Simulation summary

Q: What does r2SCAN give for SnY2La4SiC2 (I4/mmm, #139) (remark: doubtful: the cell and its end members may not have kept one structure)?
A: The energy relative to the composition-weighted average of Y6SnSiC2 and La6SnSiC2 in their Fm-3m forms is 36.12 meV atom⁻¹.